crystal & space group & case & functional & remark & result \\
\hline
gaseous C2HCl3⁺ & - & doublet, cation of: trichloroethylene & ωB97X-D3(BJ) & - & least positive chlorine partial atomic charge (Hirshfeld) 0.23 e; most positive Hirshfeld charge on a single Cl atom 0.26 e; q_Hirshfeld(CH group) 0.19 e; Hirshfeld charge on the C atom not bonded to H 0.08 e; minimum Hirshfeld spin population on any Cl atom 0.12; highest Hirshfeld atomic spin density on any Cl atom 0.22 \\
[Cu(C4H5NO4)(H2O)3] dissolved in water & - & octahedral, doublet, ligand bound by 1 amine N and 2 carboxyl O; ligand, in any protonation state: iminodiacetate & B3LYP-D4/C-PCM with no outer waters & - & largest harmonic vibrational wave number ν̃ 3850 cm^-1 \\
SiHN(CH3)2(ads) → N(CH3)2(ads) + SiH(ads) on IrSi(011) with Si termination, axes b < a < c & - & - & rev-vdW-DF2 & this method missed its lab check & reaction barrier measured from the adsorbed reactant 0.72 eV \\
CH3C(CH3)O adsorbed on Al-terminated γ-TiAl(110) & - & - & detailed balance with unit sticking on rev-vdW-DF2 & this method missed its lab check on binding energies & log10 of the desorption rate constant in s⁻¹ at 200 °C 2.5; log10 of the desorption rate constant in s⁻¹ at 300 °C 5.3; log10 of the desorption rate constant in s⁻¹ at 400 °C 7.2 \\
low quartz (SiO2) & - & carbon incorporated on the oxygen sublattice (CO), charge +1, spin 1/2, about C1 symmetry, nucleus: Si with 4 O at 1.59 to 1.67 Å, 2.84 Å from the atom with the most spin & DD-PBE0 on HSE06 geometries & this charge is never the stable one & Voronoi spin population of the atom 0.006 electrons \\
CuAu-type InGaAs2 & - & Ti_i migration, an ordered alloy, path: the lowest for long-range travel within one plane, charge +2 & HSE06 & a rival form or path lies close; not checked against measurements & minimum eigenvalue of ΔPij = Pij(saddle) − ⟨Pij(ground state)⟩, averaged over orientations, P being the elastic dipole tensor (positive for expansion) 3.0 eV; intermediate principal component of the activation elastic dipole, saddle point minus orientation-averaged ground state (positive if it expands the crystal) 4.4 eV; ΔP_max, largest principal elastic dipole of the transition state after subtracting the orientation-averaged ground-state dipole (positive for dilatation of the crystal) 6.6 eV \\
180° ferroelectric domain wall lying in the (11-20) plane of wurtzite Zn0.917Cd0.083O & - & armchair inversion domain wall, one random 240-site supercell & LDA on r2SCAN+rVV10 geometries & not checked against measurements & domain wall energy 205 mJ/m²; average domain wall migration barrier per unit area for a one-step advance of a flat wall 143 mJ/m² \\
substrate-free HfO2 film 6 cation layers thick, cut parallel to the (110) plane of the tetragonal P42/nmc crystal & - & Miller indices referred to a 3.6 × 3.6 × 5.2 Å cell, 4 H2O adsorbed per 26 Å² surface cell on each side & one-shot HSE06 on r2SCAN+rVV10 orbitals and geometries & not checked against measurements & energy with respect to the bulk monoclinic (P21/c) phase and isolated H2O at 0 K -59.2 meV per cation; polymorph energy of the bulk from which the slab was cut, measured from the monoclinic (P21/c) bulk 155.5 meV per cation \\
H-covered Si(001)-2×1, strained by −1.5% in its plane & - & reaction SiCl2(g) + H* → SiHCl2* (insertion in a surface bond) at a surface Si atom, 2.29 nm² cell & HSE06-D3(BJ)//r2SCAN+rVV10 & not checked against measurements & Ea from the adsorbed state 0.71 eV; energy of the transition state above the separated reactants -0.20 eV; reverse activation energy 1.97 eV; overall activation energy, largest rise from any state to a later one 0.71 eV \\
O substituting for N at the (11-21) twin boundary in WC-type TaN & - & one solute atom per 0.66 nm² & r2SCAN & not checked against measurements; the host has moments that may be an artifact & ΔW_sep per solute atom (Rice-Wang), solute at the most stable site of either fracture surface, negative for embrittlement -1.65 eV; ΔW_sep per unit area with the solute on its preferred fracture surface, at the most stable site -0.40 J/m^2; energy to transfer the solute from a substitutional site in bulk TaN to its most stable site on either fracture surface -2.25 eV \\
InGaZnO4 & P2/m & zinc on the indium site (ZnIn), cation-ordered supercell, global-minimum configuration found per charge state & HSEsol & not checked against measurements & lowest eigenvalue of the elastic dipole tensor in charge state -1, with the Fermi level at the VBM (positive for lattice expansion) -6.8 eV; middle principal elastic dipole moment at charge -1, Fermi level at VBM (sign convention: positive expands the crystal) -5.4 eV; largest elastic dipole eigenvalue at charge -1, Fermi energy at the valence-band maximum (positive if the lattice expands) -4.3 eV \\
perovskite-phase SrTiO3 with Ba occupying 1 of the Sr sites in 4 formula units & - & Pm phase, (110) thin film with 0% in-plane biaxial strain & r2SCAN+rVV10 & not checked against measurements; for one orientation of the dopants & average Ba bond length 2.797 angstrom; shortest bond distance involving barium 2.740 angstrom; effective coordination number of Ba 12.0; maximum deviation of barium from its ideal crystallographic position 0.05 angstrom; average Sr bond length 2.764 angstrom; shortest bond distance involving strontium 2.690 angstrom \\